{"formula": "one Cu atom on free-standing monolayer 1H-MoS2 with O in place of both S atoms of one column", "case": "at the transition state for passing through", "xc": "r²SCAN+rVV10", "distance from the sheet's mid-plane [angstrom]": 0.00, "Bader charge on the Cu atom [e]": 0.28, "Hirshfeld moment on Cu [μ_B]": 0.07, "total spin moment of the cell [μ_B]": 1, "shortest Cu–S interatomic distance [angstrom]": 2.19, "shortest Cu–Mo interatomic distance [angstrom]": 2.36}
{"formula": "OH-terminated amorphous HfO2 (6.7 OH nm⁻²)", "case": "tricarbonyl(trimethylenemethane)ruthenium adsorbed on a full inhibitor layer of trimethoxy(propyl)silane (bound by Si(nPr)(OMe)3 + H* → SiC5H13O2* + CH4O; 2.5 per nm²), 1.19 nm² cell", "xc": "transition-state theory on ωB97M-V//r²SCAN+rVV10", "remark": "not checked against measurements; one patch of a glass that a learned potential made; with estimated vibrations", "log10[k_des,mol (s⁻¹)] at 150 °C": 11.9, "log10[k_des,mol (s⁻¹)] at 250 °C": 13.0}
{"formula": "pre-reactive complex for gas-phase ligand exchange between RuCl4 and SiH3N(CH3)2 to give Ru(N(CH3)2)Cl3 and SiH3Cl", "case": "singlet", "xc": "ωB97X-D3(BJ)", "Si–Cl distance (bond formed in the reaction) [angstrom]": 3.13, "Si–Cl Mayer BO (bond made in the reaction)": 0.06}
{"formula": "intermediate of the gas-phase reaction Al(CH3CH(CH3)O)(CH3)2 + cyclo[OSiH2OSiH2OSiH2] → Al(OSiH2OSiH2OSiH2OCH(CH3)2)(CH3)2", "case": "singlet, with both the old and the new bonds; second reactant: a molecular model of a siloxane ring of three Si; surface modeled: silica", "xc": "ωB97M-V//ωB97X-D3(BJ)", "remark": "not checked against measurements", "H_rel (298 K, separated reactants as zero) [kJ/mol]": -96.2}
{"formula": "non-crystalline InGaZnO4 formed by cooling at 3 kelvin per picosecond", "case": "O atom (bonded to 3 In and 1 Zn at 2.13 to 2.20 Å), defect-free, quenched sample 5", "xc": "HSE06 on r²SCAN geometries", "remark": "such values missed their lab check; a learned potential made the glass", "electric quadrupole coupling constant C_Q of the O-17 nucleus [MHz]": -3.03}
{"formula": "non-crystalline Ga-Zn oxide of metal composition Ga:Zn = 1:2", "case": "O atom (bonded to 4 Zn; 3.19 Å from the defect) at interstitial H (charge +1; as a hydroxyl; nearest metals Zn at 2.5 Å, Zn at 2.7 Å, Zn at 2.8 Å, Ga at 2.8 Å and Ga at 3.1 Å)", "xc": "LAK on r²SCAN geometries", "remark": "such values missed their lab check; a learned potential made the glass; includes a lasting rearrangement of the glass", "electric quadrupole coupling constant C_Q of the O-17 nucleus [MHz]": 2.50}
{"formula": "2H-WSe2 (P63/mmc) with P on 1.56% of the Se sites (5.0×10²⁰ cm⁻³)", "case": "bulk layered crystal, periodic array of neutral dopants, at the undoped r2SCAN+rVV10 lattice, no spin-orbit coupling", "xc": "LAK on r²SCAN+rVV10 geometries", "remark": "not checked against measurements; the sampled k-points may miss some valleys", "VBM position above EF [eV]": 0.241, "EC − EF [eV]": 1.379}
{"formula": "gas-phase dissociative ionization e⁻ + Si(tBu)F3 → Si(tBu)F2⁺ + F + 2 e⁻", "xc": "PBE0-D3(BJ)//ωB97X-D3(BJ)", "remark": "not checked against measurements", "thermodynamic threshold energy at 0 K [eV]": 14.08}
{"formula": "β-Si3N4(0001) (NH2: 6.0 nm⁻², NH: 6.0 nm⁻²)", "case": "etch step (*N)2(*NH)Si(SH) + HF(g) + H2O(g) → (*N)2(*NH)SiF + H2O(g) + H2S(g) (HF replacing SH, with H2O as the proton's relay), 1.50 nm² cell", "xc": "rev-vdW-DF2//r²SCAN+rVV10", "remark": "r2SCAN+rVV10 missed its lab check on barriers; a barrierless path may exist; a higher saddle may lie on the way", "barrier height relative to the separated reactants [eV]": 0.54, "reverse barrier from the adsorbed products [eV]": 1.94}
{"formula": "gaseous Rh(hfac)(C2H4)", "case": "name: (ethylene)(hexafluoroacetylacetonato)rhodium", "xc": "r²SCAN-D4//ωB97X-D3(BJ)", "remark": "not checked against measurements", "vertical ionization potential [eV]": 7.91, "adiabatic ionisation energy [eV]": 7.81, "vertical electron affinity (VEA) [eV]": 1.61, "electron affinity (adiabatic) [eV]": 1.99, "vertical detachment energy (VDE) of the anion [eV]": 2.42}
{"formula": "α-quartz silica", "case": "hydrogen interstitial adjacent to arsenic substituting for silicon, charge +1, spin 1/2, about C1 symmetry, nucleus: O with 1 H at 0.99 Å, 1 Si at 1.68 Å and 1 As at 2.20 Å, 2.2 Å from the atom with the most spin", "xc": "hybrid DFT (HSE06)", "remark": "this charge is never the stable one", "smallest-magnitude principal value of the ¹⁷O hyperfine tensor [MHz]": -140, "principal component of A(¹⁷O) with the second-largest magnitude [MHz]": -141, "principal component of A(¹⁷O) with the largest absolute value [MHz]": -233, "core-polarization contribution to the ¹⁷O isotropic hyperfine coupling constant [MHz]": 23.2}
{"formula": "monoclinic zirconia", "sg": "P2_1/c", "case": "hydrogen interstitial adjacent to a hydrogen interstitial, in its lowest form at each charge", "xc": "hybrid DFT (HSE06)", "remark": "not checked against measurements", "formation energy change ΔE_form of the defect in charge state 0 for a -1.5% hydrostatic change in cell volume [meV]": 62, "formation energy change ΔE_form of the defect in charge state 0 for a +1.5% hydrostatic change in cell volume [meV]": -54, "formation energy at -2% (001) biaxial strain relative to the unstrained crystal, q = 0 [meV]": 188, "ΔE^f (q = 0, σ ∥ [100], ε = -1%) [meV]": 1, "ΔE^f (q = 0, σ ∥ [100], ε = +1%) [meV]": -5}